Simulation summary

Task: estimate the band alignment in G0W0 (on r²SCAN's bands) result for the (010) surface of GaSb3O6 in Cmc21 (remark: the crystal distorts in a learned potential).
Answer: ionisation potential of the most stable crystal face from one-shot GW 7.28 eV and electron affinity χ at the G_0W_0 level 2.76 eV

Task: estimate the band alignment in G0W0 (on r²SCAN's bands) result for the (100) surface of Ca3TiO5 in I4/mcm (remark: a learned potential puts a cut that couldn't be used 0.10 J/m² lower; the crystal distorts in a learned potential).
Answer: ionisation potential of the most stable crystal face from one-shot GW 3.63 eV and G0W0 electron affinity of the most stable surface -1.72 eV

Task: estimate the band alignment in G0W0 (on r²SCAN's bands) result for the Sn$_2$SrO$_3$ (010) surface in Pcca, No. 54.
Answer: ionisation potential of the most stable crystal face from one-shot GW 6.75 eV and electron affinity χ at the G_0W_0 level 3.00 eV

Task: estimate the band alignment in G0W0 (on r²SCAN's bands) result for the Mg$_2$BaSi$_2$O$_7$ (110) surface in Cmcm, No. 63.
Answer: ionisation potential of the most stable crystal face from one-shot GW 8.61 eV and G0W0 electron affinity of the most stable surface 1.05 eV

Task: estimate the band alignment in G0W0 (on r²SCAN's bands) result for the SbSe$_2$ (001) surface in C2/m, No. 12.
Answer: ionisation potential of the most stable crystal face from one-shot GW 5.53 eV and electron affinity χ at the G_0W_0 level 4.24 eV

Task: estimate the band alignment in G0W0 (on r²SCAN's bands) result for the NbCaO$_4$ (110) surface in P$\bar{1}$, No. 2.
Answer: ionisation potential of the most stable crystal face from one-shot GW 7.68 eV and G0W0 electron affinity of the most stable surface 2.36 eV

Task: estimate the band alignment in G0W0 (on r²SCAN's bands) result for the orthorhombic calcium bismuth tantalate (001) surface.
Answer: ionisation potential of the most stable crystal face from one-shot GW 8.72 eV and electron affinity χ at the G_0W_0 level 4.00 eV

Q: What does band alignment in G0W0 (on r²SCAN's bands) give for the (100) surface of rock-salt MgS in Fm-3m?
A: The ionisation potential of the most stable crystal face from one-shot GW is 6.80 eV and the electron affinity χ at the G_0W_0 level is 1.94 eV.

Task: estimate the band alignment in G0W0 (on r²SCAN's bands) result for the Ba(BrO$_3$)$_2$·H$_2$O (20$\bar{1}$) surface in C2/c, No. 15 (remark: about 0.3 eV less on a face of like energy).
Answer: ionisation potential of the most stable crystal face from one-shot GW 9.27 eV and G0W0 electron affinity of the most stable surface 1.69 eV

Q: What does band alignment in G0W0 (on r²SCAN's bands) give for the (100) surface of Bi5Ta3O15 in Pnc2 (remark: a learned potential puts a cut that couldn't be used 0.24 J/m² lower; the crystal distorts in a learned potential)?
A: The ionisation potential of the most stable crystal face from one-shot GW is 4.68 eV and the electron affinity χ at the G_0W_0 level is 1.54 eV.

Task: estimate the band alignment in G0W0 (on r²SCAN's bands) result for the (0001) facet of molybdenum sulfoselenide (MoSeS) in P$\bar{3}$m1, No. 164 (remark: about 0.7 eV more on a face of like energy).
Answer: ionisation potential of the most stable crystal face from one-shot GW 5.29 eV and electron affinity χ at the G_0W_0 level 4.05 eV

Q: What does band alignment in G0W0 (on r²SCAN's bands) give for the Ti$_3$GeO$_8$ (100) surface in Cmmm, No. 65?
A: The ionisation potential of the most stable crystal face from one-shot GW is 8.31 eV and the G0W0 electron affinity of the most stable surface is 5.08 eV.